{"formula": "BN", "sg": "F-43m", "case": "interstitial B, net spin 1 μB at charge 0 and 0 μB at charge -1", "xc": "DD-r²SCAN", "remark": "such values missed their lab check", "emission linewidth at 0 K for electron capture by the 0 charge state [eV]": 0.63, "spectral width of the emission at T = 0 K (h⁺ capture, initial q = -1) [eV]": 0.65}
{"formula": "wurtzite GaN", "case": "H_i–N_i center, spin state with total moment 0 μB for defect charge +2 and 1 μB for defect charge +1", "xc": "DD-r²SCAN", "remark": "a lower electronic state was found; the pair isn't bound at some charges; such values missed their lab check", "emission linewidth at 0 K for electron capture by the +2 charge state [eV]": 0.52}
{"formula": "beta-Si3N4", "case": "Tc_Si center, spin state with total moment 2 μB for defect charge +1 and 1 μB for defect charge 0", "xc": "HISS", "remark": "such values missed their lab check", "emission linewidth at 0 K for electron capture by the +1 charge state [eV]": 0.54, "spectral width of the emission at T = 0 K (h⁺ capture, initial q = 0) [eV]": 0.53}
{"formula": "HfZrO4", "sg": "Pc", "case": "Ta_Hf center, spin state with total moment 0 μB for defect charge -3 and 1 μB for defect charge -4", "xc": "r²SCAN", "remark": "one charge would lose its carrier to a band; the host also self-traps holes; such values missed their lab check", "spectral width of the emission at T = 0 K (h⁺ capture, initial q = -4) [eV]": 0.40}
{"formula": "A-type La2O3", "case": "O_i center, spin state with total moment 1 μB for defect charge -1 and 0 μB for defect charge -2", "xc": "DD-r²SCAN", "remark": "one charge is never the lowest (negative U); such values missed their lab check", "emission linewidth at 0 K for electron capture by the -1 charge state [eV]": 0.51}
{"formula": "4H-SiC", "sg": "P63mc", "case": "pair made of Cl at the C position and vanadium at the Si position, C_h plus Si_h, net spin 2 μB at charge 0, 3 μB at charge -1, metastable at charge 0", "xc": "r²SCAN", "remark": "the spin is unsure; depends on the cell's size; such values missed their lab check", "spectral width of the emission at T = 0 K (h⁺ capture, initial q = -1) [eV]": 0.40}
{"formula": "zinc-blende GaAs", "case": "O_As–V_As center, spin state with total moment 0 μB for defect charge 0 and 1 μB for defect charge -1", "xc": "HSE06", "remark": "one charge is never the lowest (negative U); the same atoms are lower as another defect; such values missed their lab check", "spectral width of the emission at T = 0 K (h⁺ capture, initial q = -1) [eV]": 0.16}
{"formula": "wurtzite AlN", "case": "Al_N center, spin state with total moment 3 μB for defect charge +1 and 2 μB for defect charge 0", "xc": "DD-r²SCAN", "remark": "such values missed their lab check", "spectral width of the emission at T = 0 K (h⁺ capture, initial q = 0) [eV]": 0.49}
{"formula": "cubic Sc2O3", "sg": "Ia-3", "case": "Zr_Sc center, Sc site with 6 O ligands, mean bond length 2.12 Å, net spin moment 1 μB when the charge is 0 and 0 μB when it is -1", "xc": "HSE06", "remark": "one charge is never the lowest (negative U); such values missed their lab check", "spectral width of the emission at T = 0 K (h⁺ capture, initial q = -1) [eV]": 0.56}
{"formula": "diamond cubic Si", "sg": "Fd-3m", "case": "Ge_Si–N_i center, M_tot = 1 μ_B at q = 0, M_tot = 0 μ_B at q = -1, metastable state at q = 0", "xc": "DD-r²SCAN", "remark": "such values missed their lab check", "emission linewidth at 0 K for electron capture by the 0 charge state [eV]": 0.10, "spectral width of the emission at T = 0 K (h⁺ capture, initial q = -1) [eV]": 0.07}
{"formula": "zinc-blende GaP", "sg": "F-43m", "case": "vacancy of P, net spin 0 μB at charge -1 and 1 μB at charge -2", "xc": "HSE06", "remark": "one charge is never the lowest (negative U); such values missed their lab check", "spectral width of the emission at T = 0 K (h⁺ capture, initial q = -2) [eV]": 0.18}
{"formula": "CuAu-I ordered InGaAs2", "sg": "P-4m2", "case": "Sb on Ga's site, net spin 0 μB at charge +2 and 1 μB at charge +1", "xc": "DD-r²SCAN", "remark": "such values missed their lab check", "spectral width of the emission at T = 0 K (h⁺ capture, initial q = +1) [eV]": 0.13}
{"formula": "alpha-quartz SiO2", "sg": "P3221", "case": "Zr on Si's site next to a vacancy of Si, net spin 1 μB at charge +1 and 0 μB at charge 0", "xc": "DD-r²SCAN", "remark": "such values missed their lab check", "emission linewidth at 0 K for electron capture by the +1 charge state [eV]": 0.67, "spectral width of the emission at T = 0 K (h⁺ capture, initial q = 0) [eV]": 0.66}
{"formula": "corundum (Al2O3)", "case": "C_O–V_O center, M_tot = 1 μ_B at q = -1, M_tot = 0 μ_B at q = -2, metastable state at q = -1", "xc": "r²SCAN", "remark": "such values missed their lab check", "emission linewidth at 0 K for electron capture by the -1 charge state [eV]": 0.73, "spectral width of the emission at T = 0 K (h⁺ capture, initial q = -2) [eV]": 0.69}
{"formula": "cubic Y2O3", "sg": "Ia-3", "case": "N on O's site, net spin 1 μB at charge 0 and 0 μB at charge -1", "xc": "DD-r²SCAN", "remark": "such values missed their lab check", "emission linewidth at 0 K for electron capture by the 0 charge state [eV]": 0.54}
{"formula": "m-HfO2", "case": "W_Hf–H_i center, spin state with total moment 1 μB for defect charge 0 and 2 μB for defect charge -1", "xc": "DD-r²SCAN", "remark": "the host also self-traps holes; such values missed their lab check", "spectral width of the emission at T = 0 K (h⁺ capture, initial q = -1) [eV]": 0.53}